According to r2SCAN-D4//ωB97X-D3(BJ), the gas-phase dissociative ionization e⁻ + ZrCl2(OMe) → ZrCl2⁺ + OCH3 + 2 e⁻ (remark: not checked against measurements) has a 0 K thermochemical limit for the reaction of 12.29 eV.

At the ωB97M-V//ωB97X-D3(BJ) level, the gas-phase dissociative ionization e⁻ + c-C4F7 → C4F6⁺ (SMILES FC1(F)[C]C(F)(F)C1(F)F) (rearranged) + F + 2 e⁻ (parent molecule: heptafluorocyclobutyl radical) (remark: not checked against measurements) shows a 0 K thermochemical limit for the reaction of 12.17 eV.

According to PBE0-D3(BJ)//ωB97X-D3(BJ), the gas-phase dissociative ionization e⁻ + SiMe(NH2)3 → Si(NH2)3 + CH3⁺ + 2 e⁻ (remark: not checked against measurements) has a 0 K thermochemical limit for the reaction of 13.84 eV.

At the ωB97M-V//ωB97X-D3(BJ) level, ion-pair production in the gas phase (e + AuCl(PH3) → PH3⁺ + AuCl⁻ + e) (remark: not checked against measurements) shows a 0 K thermochemical limit for the reaction of 10.09 eV.

According to B2GP-PLYP-D3(BJ)//ωB97X-D3(BJ), the gas-phase dissociative ionization e⁻ + As(OEt) → As⁺ + OEt + 2 e⁻ (remark: not checked against measurements; an atom's spin-orbit lowering may be too small; a structure keeps a stray imaginary mode) has a 0 K thermochemical limit for the reaction of 12.42 eV.

According to B2GP-PLYP-D3(BJ)//ωB97X-D3(BJ), the gas-phase ion-pair formation e⁻ + ZnEt(SMe) → ZnEt⁺ + SMe⁻ + e⁻ (remark: not checked against measurements) has a 0 K thermochemical limit for the reaction of 8.49 eV.

According to ωB97M-V//ωB97X-D3(BJ), dissociative electron attachment to gas-phase SFCl yielding SF⁻ + Cl (remark: not checked against measurements) has a 0 K thermochemical limit for the reaction of 0.61 eV.

At the ωB97M-V//ωB97X-D3(BJ) level, the gas-phase electron-impact dissociative ionization e + TaO(OH) → TaO⁺ + OH + 2e (remark: not checked against measurements; spin-contaminated) shows a 0 K thermochemical limit for the reaction of 13.07 eV.

According to B2GP-PLYP-D3(BJ)//ωB97X-D3(BJ), the reaction NbO2(g) + e⁻ → NbO⁺(g) + O(g) + 2e⁻ (remark: not checked against measurements) has a 0 K thermochemical limit for the reaction of 13.85 eV.

According to r2SCAN-D4//ωB97X-D3(BJ), the reaction CoBr2(g) + e⁻ → CoBr⁺(g) + Br(g) + 2e⁻ (remark: not checked against measurements; an electronic state is unsure) has a 0 K thermochemical limit for the reaction of 12.23 eV.

At the r2SCAN-D4//ωB97X-D3(BJ) level, the gas-phase ion-pair formation e⁻ + SiCl3(NHMe) → SiCl3⁻ + NHMe⁺ (rearranged) + e⁻ (remark: not checked against measurements) shows a 0 K thermochemical limit for the reaction of 7.58 eV.

At the r2SCAN-D4//ωB97X-D3(BJ) level, the gas-phase dissociative electron attachment e⁻ + NMe2Pr → CH2NMe2⁻ + C2H5 (parent molecule: N,N-dimethylpropylamine) (remark: not checked against measurements) shows a 0 K thermochemical limit for the reaction of 3.38 eV.

At the B2GP-PLYP-D3(BJ)//ωB97X-D3(BJ) level, the gas-phase dissociative ionization e⁻ + GeN → Ge⁺ + N + 2 e⁻ (parent molecule: germanium mononitride) (remark: not checked against measurements; spin-contaminated) shows a 0 K thermochemical limit for the reaction of 11.03 eV.

According to CCSD(T)//ωB97X-D3(BJ), the reaction C2H5(g) + e⁻ → CH3(g) + CH2⁺(g) + 2e⁻ (parent molecule: ethyl radical) (remark: not checked against measurements) has a 0 K thermochemical limit for the reaction of 14.54 eV.

According to PBE0-D3(BJ)//ωB97X-D3(BJ), the gas-phase dissociative electron attachment e⁻ + GeCl(NH2)2 → GeCl(NH2)⁻ + NH2 (remark: not checked against measurements) has a 0 K thermochemical limit for the reaction of 0.90 eV.

At the ωB97M-V//ωB97X-D3(BJ) level, the reaction AsFBr(g) + e⁻ → AsBr⁺(g) + F(g) + 2e⁻ (remark: not checked against measurements) shows a 0 K thermochemical limit for the reaction of 13.03 eV.

At the r2SCAN-D4//ωB97X-D3(BJ) level, the gas-phase dissociative electron attachment e⁻ + Nb(NtBu)(NEt2)3 → Nb(NtBu)(NEt2)2 + NEt2⁻ (remark: not checked against measurements) shows a 0 K thermochemical limit for the reaction of 2.73 eV.

At the ωB97M-V//ωB97X-D3(BJ) level, the gas-phase dissociative ionization e⁻ + Rh(C5Me5)(cod) → Rh(cod) + C5Me5⁺ + 2 e⁻ (cod: 1,5-cyclooctadiene) (remark: not checked against measurements) shows a 0 K thermochemical limit for the reaction of 10.79 eV.

According to r2SCAN-D4//ωB97X-D3(BJ), the gas-phase dissociative ionization e⁻ + Cu(hfac) → Cu⁺ + hfac + 2 e⁻ (hfac: hexafluoroacetylacetonato) (remark: not checked against measurements) has a 0 K thermochemical limit for the reaction of 12.09 eV.

At the B2GP-PLYP-D3(BJ)//ωB97X-D3(BJ) level, the reaction CH2CN(g) + e⁻ → CHCN⁺(g) + H(g) + 2e⁻ (parent molecule: cyanomethyl radical) (remark: not checked against measurements; spin-contaminated) shows a 0 K thermochemical limit for the reaction of 15.12 eV.

At the ωB97M-V//ωB97X-D3(BJ) level, the gas-phase dissociative ionization e⁻ + BCl(OMe) → B(OMe) + Cl⁺ + 2 e⁻ (remark: not checked against measurements) shows a 0 K thermochemical limit for the reaction of 16.01 eV.

At the ωB97M-V//ωB97X-D3(BJ) level, the gas-phase dissociative ionization e⁻ + FeCp(SiH3)(CO) → FeCp(CO)⁺ + SiH3 + 2 e⁻ (remark: not checked against measurements; a ground state's spin is unsure) shows a 0 K thermochemical limit for the reaction of 8.97 eV.

According to PBE0-D3(BJ)//ωB97X-D3(BJ), the gas-phase electron-impact dissociative ionization e + SiF(NH3) → SiF⁺ + NH3 + 2e (remark: not checked against measurements) has a 0 K thermochemical limit for the reaction of 8.40 eV.

At the B2GP-PLYP-D3(BJ)//ωB97X-D3(BJ) level, the gas-phase dissociative electron attachment e⁻ + BMe3(NCMe) → BMe2(NCMe)⁻ + CH3 (NCMe: acetonitrile) (remark: not checked against measurements) shows a 0 K thermochemical limit for the reaction of 1.88 eV.

At the CCSD(T)//ωB97X-D3(BJ) level, the gas-phase dissociative ionization e⁻ + AlMe3(C2H4) → AlMe2(C2H4) + CH3⁺ + 2 e⁻ (remark: not checked against measurements) shows a 0 K thermochemical limit for the reaction of 12.55 eV.

According to B2GP-PLYP-D3(BJ)//ωB97X-D3(BJ), the gas-phase dissociative electron attachment e⁻ + BH3(SMe2) → BH2(SMe2) + H⁻ (remark: not checked against measurements) has a 0 K thermochemical limit for the reaction of 3.43 eV.

At the r2SCAN-D4//ωB97X-D3(BJ) level, the process AuO(g) + e⁻ → Au⁺(g) + O(g) + 2e⁻ (remark: not checked against measurements; includes a large, rough spin-orbit shift) shows a 0 K thermochemical limit for the reaction of 12.25 eV.

According to B2GP-PLYP-D3(BJ)//ωB97X-D3(BJ), the gas-phase ion-pair formation e⁻ + Co(CO)2(NO)(CNMe) → Co(CO)2(NO)⁺ + CNMe⁻ (as loosely held pieces) + e⁻ (CNMe: methyl isocyanide) (remark: not checked against measurements) has a 0 K thermochemical limit for the reaction of 9.28 eV.

At the ωB97M-V//ωB97X-D3(BJ) level, the gas-phase dissociative electron attachment e⁻ + InMe(NH2)2 → InMe(NH2)⁻ + NH2 (remark: not checked against measurements; a structure keeps a stray imaginary mode) shows a 0 K thermochemical limit for the reaction of 1.69 eV.

According to B2GP-PLYP-D3(BJ)//ωB97X-D3(BJ), the capture of a free electron by vapor-phase AsO(OH) with dissociation to AsO⁻ + OH (remark: not checked against measurements) has a 0 K thermochemical limit for the reaction of 2.65 eV.

At the CCSD(T)//ωB97X-D3(BJ) level, the gas-phase dissociative ionization e⁻ + Ta(OMe) → Ta⁺ + OCH3 + 2 e⁻ (remark: not checked against measurements; spin-contaminated; an atom's spin-orbit lowering may be too small) shows a 0 K thermochemical limit for the reaction of 12.07 eV.

At the CCSD(T)//ωB97X-D3(BJ) level, the formation of the PdBr⁺/O⁻ ion pair in electron collisions with free PdOBr molecules (remark: not checked against measurements) shows a 0 K thermochemical limit for the reaction of 10.42 eV.